DFT results

| crystal | symmetry | functional | result |
|---|---|---|---|
| SrCu3Zn | Imma | r2SCAN meta-GGA | unscreened intraband plasma energy 4.42 eV; smallest principal value of unscreened ħω_p 3.68 eV; energy of the lowest plasmon mode 9.65 eV; localized surface plasmon resonance quality factor −ε_1/ε_2 at 633 nm 0.66; fraction of incident sunlight absorbed by an opaque specimen 30 %; visible light transmission (VLT) through a 10 nm film 35 % |
| Ba2Sn2Sb2As | C2/m | r2SCAN+rVV10 | unscreened intraband plasma energy 2.25 eV; smallest principal value of unscreened ħω_p 1.36 eV; energy of the lowest plasmon mode 11.47 eV; fraction of incident sunlight absorbed by an opaque specimen 57 %; visible light transmission (VLT) through a 10 nm film 32 %; spectral width of the hyperbolic regime 0.00 eV |
| RuRhGaSi | F-43m, #216 | r2SCAN meta-GGA | unscreened intraband plasma energy 4.14 eV; energy of the lowest plasmon mode 20.04 eV; fraction of incident sunlight absorbed by an opaque specimen 47 %; visible light transmission (VLT) through a 10 nm film 27 %; average interband ε₂ between 800 and 2500 nm 25 |
| VNi2P2 | P-3m1, #164 | r2SCAN meta-GGA | unscreened intraband plasma energy 3.52 eV; energy of the lowest plasmon mode 8.80 eV; fraction of incident sunlight absorbed by an opaque specimen 44 %; visible light transmission (VLT) through a 10 nm film 27 %; average interband ε₂ between 800 and 2500 nm 30 |
| Rh2SbTe | P-6m2, #187 | r2SCAN meta-GGA | unscreened intraband plasma energy 5.22 eV; smallest principal value of unscreened ħω_p 5.06 eV; energy of the lowest plasmon mode 20.43 eV; localized surface plasmon resonance quality factor −ε_1/ε_2 at 633 nm 0.41; fraction of incident sunlight absorbed by an opaque specimen 39 %; visible light transmission (VLT) through a 10 nm film 35 % |
| Ca2NiZn7 | P-4m2, #115 | r2SCAN meta-GGA | unscreened intraband plasma energy 5.90 eV; smallest principal value of unscreened ħω_p 3.81 eV; energy of the lowest plasmon mode 11.77 eV; localized surface plasmon resonance quality factor −ε_1/ε_2 at 633 nm 1.2; fraction of incident sunlight absorbed by an opaque specimen 22 %; visible light transmission (VLT) through a 10 nm film 31 % |
| Cu4Ga3 | R-3, #148 | r2SCAN meta-GGA | unscreened intraband plasma energy 6.69 eV; smallest principal value of unscreened ħω_p 6.59 eV; energy of the lowest plasmon mode 14.11 eV; localized surface plasmon resonance quality factor −ε_1/ε_2 at 633 nm 0.76; fraction of incident sunlight absorbed by an opaque specimen 24 %; visible light transmission (VLT) through a 10 nm film 15 % |
| Nb6WIr | Amm2, #38 | r2SCAN meta-GGA | unscreened intraband plasma energy 5.66 eV; smallest principal value of unscreened ħω_p 5.15 eV; energy of the lowest plasmon mode 13.74 eV; localized surface plasmon resonance quality factor −ε_1/ε_2 at 633 nm 0.36; fraction of incident sunlight absorbed by an opaque specimen 31 %; visible light transmission (VLT) through a 10 nm film 16 % |
| Heusler Ni2TiGa | Fm-3m | r2SCAN meta-GGA | unscreened intraband plasma energy 4.02 eV; energy of the lowest plasmon mode 16.02 eV; fraction of incident sunlight absorbed by an opaque specimen 48 %; visible light transmission (VLT) through a 10 nm film 21 %; average interband ε₂ between 800 and 2500 nm 25 |
| TbNiSb2 | P4/nmm, #129 | r2SCAN meta-GGA | unscreened intraband plasma energy 4.21 eV; smallest principal value of unscreened ħω_p 2.53 eV; energy of the lowest plasmon mode 16.19 eV; localized surface plasmon resonance quality factor −ε_1/ε_2 at 633 nm 0.18; fraction of incident sunlight absorbed by an opaque specimen 40 %; visible light transmission (VLT) through a 10 nm film 36 % |
| Pt6Cu5Al | Cmmm | r2SCAN meta-GGA | unscreened intraband plasma energy 6.04 eV; smallest principal value of unscreened ħω_p 5.93 eV; localized surface plasmon resonance quality factor −ε_1/ε_2 at 633 nm 0.39; fraction of incident sunlight absorbed by an opaque specimen 33 %; visible light transmission (VLT) through a 10 nm film 27 %; spectral width of the hyperbolic regime 0.00 eV |
| Pt4B | I41/amd | r2SCAN meta-GGA | unscreened intraband plasma energy 5.73 eV; smallest principal value of unscreened ħω_p 5.36 eV; localized surface plasmon resonance quality factor −ε_1/ε_2 at 633 nm 0.49; fraction of incident sunlight absorbed by an opaque specimen 34 %; visible light transmission (VLT) through a 10 nm film 31 %; spectral width of the hyperbolic regime 0.00 eV |
| YRuCu | Cmcm, #63 | r2SCAN meta-GGA | unscreened intraband plasma energy 4.38 eV; smallest principal value of unscreened ħω_p 3.70 eV; energy of the lowest plasmon mode 12.53 eV; localized surface plasmon resonance quality factor −ε_1/ε_2 at 633 nm 0.22; fraction of incident sunlight absorbed by an opaque specimen 39 %; visible light transmission (VLT) through a 10 nm film 24 % |
| Hf2IrCu | P4/mmm | r2SCAN meta-GGA | unscreened intraband plasma energy 4.25 eV; smallest principal value of unscreened ħω_p 3.98 eV; energy of the lowest plasmon mode 15.77 eV; localized surface plasmon resonance quality factor −ε_1/ε_2 at 633 nm 0.07; fraction of incident sunlight absorbed by an opaque specimen 44 %; visible light transmission (VLT) through a 10 nm film 28 % |
| Zr4GaGe | P4/mcc, #124 | r2SCAN meta-GGA | unscreened intraband plasma energy 3.74 eV; smallest principal value of unscreened ħω_p 3.25 eV; energy of the lowest plasmon mode 16.90 eV; fraction of incident sunlight absorbed by an opaque specimen 45 %; visible light transmission (VLT) through a 10 nm film 26 %; spectral width of the hyperbolic regime 0.00 eV |
| V4AlC2As | P-6m2, #187 | r2SCAN meta-GGA | unscreened intraband plasma energy 3.19 eV; smallest principal value of unscreened ħω_p 1.43 eV; energy of the lowest plasmon mode 22.02 eV; fraction of incident sunlight absorbed by an opaque specimen 45 %; visible light transmission (VLT) through a 10 nm film 24 %; spectral width of the hyperbolic regime 0.01 eV |